Simulation summary

## Pd3In7 (space group Im-3m), Hf substituting for In (7-fold site), 1 in 28
r2SCAN+D3(BJ) results
substitution energy E_sub: 0.6 eV

## ZrS (space group I41md), Sn substituting for Zr, 1 in 18
HSE06 results
remark: doubtful: it includes the strain energy of another functional's geometry
substitution energy E_sub: 4.4 eV

## Mg-La-Pd compound MgLa2Pd2 (space group P4/mbm, #127), neutral Mg vacancy (V_Mg), 30-atom cell
r²SCAN results
average nearest-neighbor outward relaxation at the defect site: 0.184 Å
maximum atomic displacement in the host lattice: 0.189 Å

## Ba2HoTaO6 (space group Fm-3m)
HSE06 results
magnetization M: 0.4 μ_B/atom